Calculated properties

Cd3Zn13O2S14 in P-4m2, (100) surface / DFT-r2SCAN / surface energy 0.6 J/m²
MgAl2O4(110) (Fd-3m)/CsPbBr3(110) (Pm-3m) junction / r²SCAN+rVV10 / work of separation 0.650 J/m² / shortest distance across 2.36 Å / interface dipole -0.793 eV
GeO2(110) (P4_2/mnm)/SiC(110) (F-43m) junction / r²SCAN+rVV10 / work of separation 1.07 J/m² / shortest distance across 1.75 Å / interface dipole 0.714 eV
Pm-3m SrTiO3(110) on F-43m GaN(110) / r²SCAN+rVV10 / work of separation 1.52 J/m² / shortest distance across 1.85 Å / interface dipole -0.845 eV
a-HfSiO4 with a Pt metal gate / DFT-r2SCAN (remark: a learned potential made the glass) / work function of the parted electrode 5.33 eV / unrelaxed work of separation 0.649 J/m²
WB(001) (I4_1/amd)/TaN(100) (Fm-3m) junction / r²SCAN+rVV10 / work of separation 4.46 J/m² / shortest distance across 2.38 Å / contact potential 1.55 eV
AlN(11-20) (P6_3mc)/FeAs2(010) (Pnnm) junction, coincidence cell 3 / r²SCAN+rVV10 / work of separation 1.30 J/m² / shortest distance across 1.88 Å / interface dipole -0.950 eV
Al(110) (Fm-3m) on a ZnV2O6(001) (C2/m) substrate / r²SCAN+rVV10 with HSE06 band edges (remark: this method failed a lab check: a barrier's change between two metals on one substrate) / electron barrier 0.505 eV / hole barrier 3.08 eV
CsF(110) (Fm-3m)/CdS(110) (F-43m) heterointerface, coincidence cell 2 / r²SCAN+rVV10 with HSE06 band edges / valence offset (film less substrate) -2.75 eV / conduction offset (film less substrate) 2.49 eV
AlPO4(0001) (P3_121)/Ba3As2O8(0001) (R-3m) heterointerface / r²SCAN+rVV10 with HSE06 band edges / valence offset (film less substrate) -0.253 eV / conduction offset (film less substrate) 1.32 eV
LiPd(10-11) (P-6m2) on a Rb2PtC2(10-10) (P-3m1) substrate / r²SCAN+rVV10 with HSE06 band edges (remark: this method failed a lab check: a barrier's change between two metals on one substrate) / electron barrier 0.187 eV / hole barrier 1.30 eV
Au(111) (Fm-3m)/Ti2AlC(0001) (P6_3/mmc) junction / r²SCAN+rVV10 / work of separation 4.30 J/m² / shortest distance across 2.65 Å / contact potential 0.416 eV
WSi2(001) (I4/mmm)/TiSi2(010) (Cmcm) junction / r²SCAN+rVV10 / work of separation 3.44 J/m² / shortest distance across 2.36 Å / contact potential 0.838 eV
TiAl(101)/olivine-type BeAl2O4(100) stack / r²SCAN+rVV10 / spacing 2.05 Å
Sr2Ta2O7(010) (Cmcm)/ZrMo2O8(001) (C2/c) junction / r²SCAN+rVV10 / work of separation 1.00 J/m² / shortest distance across 2.13 Å / interface dipole -0.889 eV
TaNi2(001) (I4/mmm)/MgO(100) (Fm-3m) junction / r²SCAN+rVV10 / shortest distance across 2.10 Å / interface dipole 2.38 eV
ZnO(10-10) (P6_3mc)/ZrO2(001) (P4_2/nmc) junction / r²SCAN+rVV10 / work of separation 1.34 J/m² / shortest distance across 1.95 Å / interface dipole -0.664 eV
NaF(100) (Fm-3m)/La2O2Te(101) (I4/mmm) junction / r²SCAN+rVV10 / work of separation 0.491 J/m² / shortest distance across 2.41 Å / interface dipole 0.0645 eV
bilayer MgB2Se6 / r²SCAN+rVV10 / normal stiffness 47.8 GPa/nm / shear stiffness 8.05 GPa/nm / gap between the layers' outermost nuclei 2.42 Å
Cu2ZnSiS4(010) (Pmn2_1)/InGaSb2(100) (P-4m2) [zincblende (110)] heterointerface / r²SCAN+rVV10 with HSE06 band edges / valence offset (film less substrate) -1.23 eV / conduction offset (film less substrate) 1.36 eV
PtSn(10-10) (P6_3/mmc)/TaN(10-11) (P-6m2) junction / r²SCAN+rVV10 / work of separation 3.04 J/m² / shortest distance across 2.62 Å / contact potential 0.226 eV
Ti(0001) (P6_3/mmc)/SrO(100) (Fm-3m) junction / r²SCAN+rVV10 / shortest distance across 1.99 Å / interface dipole 4.35 eV
ScS(100) (Fm-3m)/ZrSiS(001) (P4/nmm) junction / r²SCAN+rVV10 / work of separation 1.27 J/m² / shortest distance across 2.65 Å / contact potential -1.90 eV
P-43m Cu3TaS4(100) on P-43m Cu3NbS4(100) / r²SCAN+rVV10 / shortest distance across 2.34 Å
bilayer with SnSe2 on top of CdPSe3 / HSE06 with r²SCAN's spin-orbit shift / calculated lower sheet's gap 2.37 eV / calculated upper sheet's gap 1.45 eV
W(110)/X1 oxyorthosilicate-type La2SiO5(−101) stack / r²SCAN+rVV10 with HSE06 band edges / electron barrier 2.40 eV
CaZrxSn1−xO3 (x = 0.5)/CaZrO3 heterojunction, (001) orientation, at the in-plane lattice constant of SrTiO3 / a dielectric-dependent hybrid with spin–orbit coupling (remark: this method failed a lab check: barrier for electrons) / electron barrier from the first layer into the second -0.380 eV
Li(100) (Im-3m)/ScRh3(100) (Pm-3m) junction / r²SCAN+rVV10 / work of separation 3.01 J/m² / shortest distance across 2.53 Å / contact potential -1.84 eV
Co3O4(100) (Fd-3m)/Cu2CdGeSe4(001) (I-42m) junction / r²SCAN+rVV10 / work of separation 1.57 J/m² / shortest distance across 1.85 Å / interface dipole 0.808 eV
P63/mmc La(0001) on Fm-3m Li3Sb(110) / r²SCAN+rVV10 with HSE06 band edges (remark: this method failed a lab check: a barrier's change between two metals on one substrate) / electron barrier 0.206 eV / hole barrier 0.822 eV
Pd7Se2(001) (P2_1/c)/ZnO(11-20) (P6_3mc) junction / r²SCAN+rVV10 (remark: this method failed a lab check: work of separation) / work of separation 1.25 J/m²
BN(0001) (P6_3/mmc)/ThS2(001) (Pnma) heterointerface / r²SCAN+rVV10 with HSE06 band edges / valence offset (film less substrate) -1.68 eV / conduction offset (film less substrate) 2.18 eV